{"compound": "orthorhombic CsPt9CuSiAs2", "space_group": "Amm2, orthorhombic", "method": "r²SCAN", "ΔEf [eV/atom]": -0.4}